First-principles data

Q: What does WC give for MgSnH6 (magnesium tin hydride) in #149?
A: The formation enthalpy is 0.18 eV per atom.

Task: estimate the r2SCAN result for Ca5Bi2OSe in #123.
Answer: formation enthalpy -1.82 eV per atom